Simulation summary

Within GGA-PBEsol, a neutral Ni vacancy (next to 6 Fe, 4 Ni and 2 Si) in Fe5Ni6Si (C2/m) (24-atom cell) is found to have an average outward movement of the atoms coordinating the defect site of -0.021 Å and a largest host-atom relaxation distance of 0.035 Å.